WC gives the (100) surface of RbLiCl2 (P4/nmm) (7.1 Å film) (remark: doubtful: it includes the strain energy of another functional's geometry) a specific surface energy of 0.30 J m⁻².
HSE predicts that the (110) surface of TiAu2Cu (P4/mmm) (4.2 Å film) has an electronic density of states near the Fermi level (within about 0.2 eV) of 0.315 states/eV per atom and a spin polarization around the Fermi energy of 22.27 %.